Task: estimate the r²SCAN-D4//ωB97X-D3(BJ) result for electron-induced heterolytic cleavage of gas-phase SnBr into the Sn cation and the Br anion (remark: not checked against measurements).
Answer: thermodynamic threshold energy at 0 K 7.40 eV

Q: What does B2GP-PLYP-D3(BJ)//ωB97X-D3(BJ) give for the gas-phase ion-pair formation e⁻ + Pt(CO)3(NH3) → Pt(CO)2(NH3)⁻ (as loosely held pieces) + CO⁺ + e⁻ (remark: not checked against measurements)?
A: The thermodynamic threshold energy at 0 K is 14.18 eV.